[PBEsol] PbBi2HfO6 (space group Pmm2): theoretical min. direct gap = 1.026 eV